DFT results

According to DFT-r2SCAN, a (10-10) film of Ti (about 13 Å thick, with Nb for the outermost Ti) has a mean density of states in a window of roughly ±0.2 eV centred on EF of 1.281 states/eV per atom.
At the RPBE level, a neutral N vacancy defect (Vac_N) (site 5 of 8) in monoclinic GeSi2N4 [Pm, #6] (28-atom simulation cell) (remark: doubtful) shows a total spin magnetic moment of the cell of 0.458 μB and a largest local magnetic moment (spin contribution) of 0.121 μB.
At the DFT-r2SCAN level, monoclinic RuIr5(010) [C2/m, #12] (12.1 Å thick film) shows a vacuum work function of 4.91 eV.
At the DFT-r2SCAN level, tetragonal perovskite PbTiO3 shows a length of lattice vector a of 3.867 Å and a lattice parameter c of 4.363 Å. Measurements on it find a = 3.9, c = 4.14 Å (tetragonal perovskite (E2_1)).
According to DFT-r2SCAN, c-BP(110) (11.2 Å thick film) has an average distance from each atom to its closest neighbor of 1.932 Å, a slab thickness between the outermost nuclei of 9.886 Å and a smallest interatomic separation of 1.890 Å.
According to DFT-PBEsol, cubic LiI(001) [Fm-3m, #225] (5.9 Å thick film) has an electron affinity (EA) of 1.89 eV. In the lab, LiI (Fm-3m) shows an electron affinity of 1.4 eV.
According to SCAN, a neutral Pb-on-Se antisite in Pb2SSe [P4/nmm] (32-atom cell, from the pure elements) (remark: doubtful: it includes the strain energy of another functional's geometry) has a ΔEf of 2.83 eV.
According to PBE+D4, monoclinic In2BAs3 [Cm, #8] has a theoretical band gap of 0.00 eV.
At the DFT-PBEsol level, a 2D sheet of Pb2Sn2SeS3 (remark: doubtful) shows an electron affinity (EA) of 2.77 eV.
At the DFT-PBE level, a neutral H interstitial defect (H_i) in fcc Pt (27-atom supercell, referenced to the pure elements) shows a ΔEf of 0.63 eV.
According to vdW-DF-C09, monoclinic ordered W0.5Mo0.5Te2 [Pm, #6] has a mean density of states in a window of roughly ±0.4 eV centred on EF of 0.333 states/eV per atom.
At the r²SCAN+D4 level, the (11-20) surface of InAl3N4 [P3m1] (8.0 Å film) shows a theoretical smallest direct gap of 1.776 eV.